Simulation summary

Task: estimate the r2SCAN result for a carbon atom occupying an aluminum lattice site in ordered In₀.₂₅Al₀.₇₅As (P-43m, cubic) (an ordered alloy).
Answer: distance from the C atom to its nearest neighbour, As (charge +1) 2.10 Å, displacement of the C atom from the lattice site (charge +1) 0.03 Å, distance from the C atom to its nearest neighbour, As (charge 0) 2.15 Å, displacement of the C atom from the lattice site (charge 0) 0.01 Å, distance from the C atom to its nearest neighbour, As (charge -1) 2.21 Å and displacement of the C atom from the lattice site (charge -1) 0.01 Å

Q: What does DD-RSH-CAM give for an interstitial carbon atom in ordered AlSb₀.₅As₀.₅ (P-4m2, tetragonal) (an ordered alloy)?
A: The distance from the C atom to its nearest neighbour, As (charge +1) is 1.82 Å, the distance from the C atom to its nearest neighbour, As (charge 0) is 1.83 Å and the distance from the C atom to its nearest neighbour, As (charge -1) is 1.91 Å.